Relaxed structures from a DFT study of interstitial K in ScAl7N8 (Cm)

They can include metastable forms and reference structures, such as a clean host or a free molecule. Learned potentials proposed many of the starting structures, and made any amorphous part.

A periodic cell (Al28KN32Sc4, charge -2, net moment 1 μB), relaxed in DD-RSH-CAM:
65
Lattice="-5.0116 6.3218 5.4805 5.0116 6.3218 -5.4805 -5.0257 6.3218 -5.484" pbc="T T T"
Al 0.037 11.052 -8.195
Al -2.516 9.554 -7.458
N -0.683 9.549 -7.426
Al -2.453 12.65 -7.365
N -0.56 12.646 -7.324
Al -2.493 15.755 -7.348
N -3.101 9.453 -5.699
N -2.834 6.344 -5.465
Al -0.826 6.429 -5.511
N 2.806 6.415 -5.496
Sc 0.049 9.275 -5.534
N 2.159 9.457 -5.516
Sc -4.979 12.648 -5.492
N -2.916 12.627 -5.513
Al -0.016 12.632 -5.464
Al -4.984 15.818 -5.522
N -3.071 15.8 -5.523
Al -2.48 10.908 -4.727
N -5.613 10.992 -4.614
N -0.573 11.086 -4.554
N -5.609 14.34 -4.628
Al -2.521 14.262 -4.577
Al -2.718 8.005 -4.469
Al 2.773 7.982 -4.505
N -5.444 17.265 -4.49
N -0.895 7.95 -4.356
N -5.368 8.093 -4.449
N -3.266 10.556 -3.106
Al 0.235 10.958 -2.858
Al 0.009 4.793 -2.798
N 1.927 4.817 -2.847
Al -0.016 7.885 -2.765
N 1.931 7.876 -2.778
Al -5.046 11 -2.802
Al -5.206 14.3 -2.818
N -3.094 4.722 -2.681
Al -4.952 7.939 -2.665
N -3.287 14.347 -2.749
N -3.114 7.809 -2.618
K -1.918 12.411 -2.633
N -5.868 12.642 -2.106
Al -7.798 12.647 -2.014
Al -2.448 3.146 -1.865
N -0.532 3.149 -1.904
N -0.603 6.316 -1.923
Al -2.46 9.435 -1.921
N -5.671 9.454 -1.891
N -0.515 9.517 -1.861
Al -2.494 6.28 -1.824
Al -3.685 13.158 -0.996
Al 0.047 3.21 -0.053
N -2.898 9.556 -0.083
N -3.066 6.322 0.004
Sc -4.979 9.62 -0.017
Sc -0.047 12.677 -0.041
Al -2.436 7.963 0.8
Al -2.421 4.715 0.857
Al -2.312 11.101 0.857
N -5.635 7.851 0.965
Al -7.612 11.04 0.973
N -5.76 11.164 1.009
N -2.983 8.071 2.546
N -2.964 4.567 2.612
Al -4.813 7.975 2.642
N -4.713 6.317 3.448

A periodic cell (Al28KN32Sc4, charge -3), relaxed in DD-RSH-CAM with forces of up to 0.17 eV/Å left:
65
Lattice="-5.0116 6.3218 5.4805 5.0116 6.3218 -5.4805 -5.0257 6.3218 -5.484" pbc="T T T"
Al 0.032 11.059 -8.254
N -0.705 12.587 -7.463
Al -2.697 15.864 -7.469
N -0.638 9.54 -7.378
Al -2.52 12.675 -7.402
Al -2.521 9.564 -7.239
Al -0.168 12.665 -5.612
N -3.051 12.769 -5.629
Sc -4.995 6.366 -5.483
Al 0.053 6.368 -5.488
N 2.1 9.419 -5.516
Al -5.01 9.545 -5.471
Sc 0.044 9.623 -5.478
N -2.826 15.837 -5.528
Al -4.734 15.922 -5.47
N -3.073 9.537 -5.418
N -5.666 11.09 -4.665
Al -2.47 7.865 -4.568
Al 2.624 7.91 -4.605
Al -2.596 11.249 -4.621
N -5.59 17.329 -4.556
N -0.58 7.894 -4.548
N -5.554 8.037 -4.528
N -0.724 11.193 -4.469
Al -2.543 14.226 -4.523
N -5.255 14.541 -4.372
N -3.061 4.541 -2.964
N -3.35 11.571 -3.016
N 1.984 7.852 -2.877
Al -5.111 11.194 -2.854
Al 0.087 4.739 -2.821
N -3.133 7.562 -2.842
Al 0.124 7.885 -2.816
Al 0.144 11.195 -2.814
N 1.939 4.763 -2.722
N -3.007 14.327 -2.667
Al -5.017 7.936 -2.644
Al -4.851 14.32 -2.625
Al -2.433 6.021 -2.134
N -0.576 6.298 -2.051
N -5.764 9.621 -2.105
K -2.234 9.753 -2.066
N -0.488 3.191 -1.856
N 0.163 9.532 -1.861
Al -7.431 12.725 -1.881
Al -2.504 12.733 -1.906
N -0.597 12.657 -1.927
Al -2.385 3.177 -1.844
N -5.572 12.768 -1.82
Al -3.239 7.739 -0.71
N -3.407 5.758 -0.508
Sc -0.16 6.518 -0.056
Sc -5.172 9.373 -0.127
N -7.95 12.636 -0.087
N -3.002 12.659 -0.037
N -3.061 9.516 0.29
Al -2.489 4.776 0.759
Al -7.372 11.086 0.813
N -5.531 11.2 0.917
N -5.713 7.761 1.046
Al -2.477 11.093 0.951
Al -2.081 8.276 1.235
N -3.01 4.939 2.57
Al -4.962 7.911 2.705
N -3.039 7.989 2.854

A periodic cell (Al28KN32Sc4, net moment 1 μB), relaxed in DD-RSH-CAM with forces of up to 0.13 eV/Å left:
65
Lattice="-5.0116 6.3218 5.4805 5.0116 6.3218 -5.4805 -5.0257 6.3218 -5.484" pbc="T T T"
Al -0.118 11.126 -8.116
N -0.611 9.479 -7.362
Al -2.507 9.482 -7.252
Al -2.459 12.692 -7.234
N -0.553 12.686 -7.217
Al 0.066 6.389 -5.456
N 1.944 6.401 -5.478
N 2.073 9.478 -5.463
Sc -4.998 18.788 -5.466
N -2.875 6.279 -5.433
Al -4.99 9.46 -5.423
N -3.033 9.482 -5.415
Sc 0.012 9.485 -5.419
Sc -5.031 12.724 -5.44
N -2.923 12.7 -5.414
N -0.588 7.816 -4.483
N -5.587 7.93 -4.537
Al -2.463 7.873 -4.532
Al 2.582 7.923 -4.527
N -5.586 11.003 -4.537
Al -2.45 11.091 -4.518
Al -2.147 14.125 -4.493
N -5.847 14.298 -4.451
N -0.576 11.133 -4.431
K -4.078 15.847 -4.318
N -5.942 17.379 -4.326
N -3.13 7.827 -2.764
Al -4.997 7.873 -2.787
Al -4.981 11.068 -2.785
N -3.111 11.107 -2.751
N -3.062 4.746 -2.739
Al -0.004 7.885 -2.715
N 1.941 7.917 -2.688
Al -5.103 14.181 -2.677
N -3.077 14.225 -2.748
Al 0.048 4.767 -2.601
Al 0.025 11.032 -2.602
N 1.905 4.776 -2.547
N -5.482 9.475 -2.054
Al -2.663 9.455 -1.998
N -0.631 6.334 -1.878
N -0.772 9.413 -1.926
N -0.65 12.646 -1.891
Al -2.432 3.154 -1.792
N -0.531 3.152 -1.79
Al -2.507 6.311 -1.823
Al -7.38 9.491 -1.829
Al -7.461 12.586 -1.777
N -5.554 12.604 -1.798
Al -2.511 12.656 -1.824
Al -1.041 9.586 -0.073
N -3.039 6.253 0.009
N -7.178 9.469 0.029
Sc -5.095 9.47 -0.033
N -2.925 9.499 -0.028
Al -4.928 6.248 0.077
Al -2.437 4.706 0.951
Al -2.677 7.816 1.028
Al -7.15 11.163 0.964
N -5.308 7.742 1.069
N -5.293 11.22 1.063
Al -2.759 11.185 1.071
N -3.038 4.721 2.764
Al -4.943 7.861 2.867
N -3.065 7.87 2.886

A periodic cell (Al28KN32Sc4, net moment 1 μB), relaxed in HSE06:
65
Lattice="-5.0116 6.3218 5.4805 5.0116 6.3218 -5.4805 -5.0257 6.3218 -5.484" pbc="T T T"
Al 0.061 11.158 -8.32
N -0.359 9.528 -7.563
Al -2.198 9.476 -7.454
Al 2.38 9.53 -7.484
Al -2.405 12.677 -7.304
N -0.498 12.674 -7.287
K -4.078 10.519 -6.086
N -2.855 6.401 -5.515
Sc -4.95 6.564 -5.503
N -2.161 9.538 -5.51
Sc -0.066 9.512 -5.51
N 2.107 9.47 -5.519
N -2.919 12.64 -5.458
N -3.033 15.835 -5.476
Al -4.981 15.889 -5.487
Al -2.298 7.938 -4.586
Al -2.424 14.237 -4.581
N -5.615 14.392 -4.55
N -5.556 17.416 -4.594
N -0.354 7.765 -4.465
N -5.812 10.979 -4.492
Al -2.141 11.168 -4.483
Al 2.219 7.778 -4.447
N -0.286 11.264 -4.448
N -5.97 7.85 -4.323
Al -0.061 4.804 -2.871
N -3.082 4.844 -2.817
N 1.987 4.759 -2.783
Al -5.014 7.949 -2.757
N -3.067 7.959 -2.81
Al -5.002 11.048 -2.808
N -3.054 11.072 -2.816
Al -4.926 14.238 -2.828
N -3.072 14.208 -2.811
Al 0.023 7.908 -2.665
N 1.879 7.908 -2.596
Al 0.082 11.147 -2.647
N -0.765 3.23 -1.976
N -0.617 6.322 -1.912
Al -2.503 6.377 -1.891
N -5.618 9.514 -1.949
Al -2.442 9.521 -1.88
Al -7.425 12.708 -1.851
N -5.522 12.679 -1.916
Al -2.506 12.661 -1.873
N -0.632 12.701 -1.921
Al -7.507 9.513 -1.834
N -0.538 9.529 -1.844
N -2.933 9.533 -0.055
Al -4.997 12.628 -0.067
N -3.104 12.595 -0.067
Al -4.906 6.422 0.007
N -2.991 6.416 -0.032
Sc -4.989 9.514 -0.033
Al -0.996 2.981 0.06
Sc -0.09 6.382 0.05
Al -2.465 7.997 0.905
Al -7.487 11.13 0.869
Al -2.409 11.098 0.869
N -5.62 11.174 0.886
Al -2.654 4.832 0.985
N -5.555 7.868 0.976
N -3.032 7.967 2.732
N -3.061 4.801 2.831
Al -4.998 7.969 2.784

A periodic cell (Al28KN32Sc4, net moment 1 μB), relaxed in DD-RSH-CAM with forces of up to 0.10 eV/Å left:
65
Lattice="-5.0116 6.3218 5.4805 5.0116 6.3218 -5.4805 -5.0257 6.3218 -5.484" pbc="T T T"
Al 0.061 11.154 -8.319
N -0.363 9.527 -7.563
Al -2.198 9.473 -7.452
Al 2.386 9.53 -7.486
Al -2.403 12.678 -7.303
N -0.498 12.675 -7.287
K -4.076 10.516 -6.09
N -2.857 6.399 -5.514
Sc -4.953 6.56 -5.502
N -2.159 9.537 -5.509
Sc -0.068 9.513 -5.509
N 2.111 9.472 -5.517
N -2.92 12.64 -5.458
N -3.032 15.835 -5.476
Al -4.982 15.889 -5.484
Al -2.297 7.937 -4.587
Al -2.424 14.235 -4.58
N -5.557 17.414 -4.591
N -0.356 7.765 -4.467
N -5.81 10.983 -4.493
Al -2.144 11.166 -4.484
N -5.613 14.39 -4.55
Al 2.229 7.777 -4.445
N -0.293 11.266 -4.449
N -5.967 7.855 -4.326
Al -0.064 4.808 -2.871
N -3.084 4.843 -2.817
N 1.987 4.759 -2.782
Al -5.018 7.951 -2.757
N -3.068 7.96 -2.809
Al -5.004 11.047 -2.807
N -3.054 11.072 -2.814
Al -4.926 14.241 -2.828
N -3.074 14.21 -2.81
Al 0.025 7.907 -2.67
Al 0.081 11.149 -2.652
N 1.879 7.906 -2.599
N -0.766 3.23 -1.978
N -0.62 6.325 -1.916
Al -2.506 6.377 -1.893
N -5.622 9.515 -1.949
Al -2.438 9.521 -1.879
N -5.521 12.679 -1.913
Al -2.506 12.661 -1.873
N -0.633 12.699 -1.922
Al -7.51 9.513 -1.835
N -0.535 9.528 -1.845
Al -7.423 12.707 -1.849
N -2.932 9.532 -0.055
Al -4.994 12.63 -0.063
N -3.102 12.596 -0.064
Al -4.907 6.421 0.009
N -2.993 6.417 -0.031
Sc -0.089 6.383 0.045
Sc -4.989 9.514 -0.033
Al -1 2.987 0.063
Al -2.461 7.998 0.904
Al -7.484 11.131 0.869
Al -2.409 11.095 0.871
N -5.618 11.176 0.887
Al -2.647 4.835 0.987
N -5.556 7.867 0.975
N -3.03 7.965 2.73
N -3.063 4.802 2.829
Al -4.999 7.967 2.783
